DFT results

rhombohedral Hf₃Nb₂CN₄ in R-3m, #166, Nb(Hf)⁰ (site 2 of 2), supercell size: 40 atoms / r2SCAN / density of states N(E) averaged over approximately EF ± 0.4 eV 0.326 states/eV per atom
trigonal ScSnGeSbSe₅ in P3m1, #156 / HSE06 (remark: doubtful: it includes the strain energy of another functional's geometry) / ΔH_mix relative to ScGe₂SbSe₅ (P3m1) and ScSn₂SbSe₅ (P3m1) 2.462 meV per atom
tetragonal LiSc in P4/mmm, #123 / PET-OMAD-S (machine-learned potential) / formation enthalpy 0.3 eV per atom
HfOs2 in P63/mmc, Ta substituting for Hf, 1 in 12 / PBE / density of states N(E) averaged over approximately EF ± 0.4 eV 0.889 states/eV per atom